Within r2SCAN, Co substituting for Si at the coincidence interface of B20 CoSi(001) with Ta-terminated WC-type TaN(0001) (lowest-energy site, 1 antisite per 1.54 nm², 8:21 surface-cell coincidence, twist 0°, TaN strain -0.5% and -1.5%) (remark: an idealized interface, with no sites tried inside the TaN; the host has moments that may be an artifact; the interface was relaxed in a higher electronic state) is found to have a shortest Co-Ta distance from the antisite atom of 2.36 Å, a shortest Co-Co distance from the antisite atom of 2.39 Å, a shortest Co-Si distance from the antisite atom of 2.40 Å, a Bader charge of the Co antisite atom of -0.32 e, a Hirshfeld magnetic moment of the Co antisite atom of 1.36 μB and a Voronoi volume of the Co antisite atom of 11.9 Å³.

Co substituting for Si at the coincidence interface of B20 CoSi(001) with bcc Ta(110) (most stable site, one antisite atom per 1.15 nm², matched at 6:15 surface cells, rotated by 1°, Ta strained by 2.7% and -3.2%) was studied in r2SCAN (remark: an idealized interface, with no sites tried inside the Ta; a lower structure may exist; the host has moments that may be an artifact; the interface was relaxed in a higher electronic state), where its shortest Co-Ta distance from the antisite atom equals 2.38 Å, its shortest Co-Co distance from the antisite atom equals 2.38 Å, its shortest Co-Si distance from the antisite atom equals 2.42 Å, its Bader charge of the Co antisite atom equals -0.32 e, its Hirshfeld magnetic moment of the Co antisite atom equals 1.37 μB and its Voronoi volume of the Co antisite atom equals 12.1 Å³.